DFT results

- rhombohedral KBa3Ce3PaAs8 in R-3m: r²SCAN formation energy -1.37 eV per atom
- orthorhombic BiMnSnO5 in Pbam: r2SCAN+U formation energy -1.78 eV per atom
- C40 vanadium disilicide: r²SCAN formation energy -0.47 eV per atom [experimental value: formation enthalpy -125.52 kJ/mol (298 K)]
- tetragonal Cu3Au2 in I4/mmm: r2SCAN+rVV10 formation energy -0.03 eV per atom
- rhombohedral Li4Ga2Al in R-3m: r²SCAN formation energy -0.25 eV per atom
- orthorhombic Ba2PtO3 in Immm: r²SCAN formation energy -2.18 eV per atom
- orthorhombic BaTiTeO6 in Pmc21: r2SCAN+rVV10 formation energy -2.47 eV per atom
- monoclinic Rb6PdGe4Cl24 in Cm: r2SCAN+rVV10 formation energy -1.52 eV per atom
- tetragonal LiTa8W4N16 in P4/mmm: r²SCAN formation energy -0.96 eV per atom
- rhombohedral Cu9Cd3SnSb3S13 in R3c: HSE formation energy -0.43 eV per atom
- monoclinic BeGe4O9 in P21/m: r²SCAN formation energy -1.96 eV per atom
- Au2Cd3 in P-3m1: r2SCAN+rVV10 formation energy -0.20 eV per atom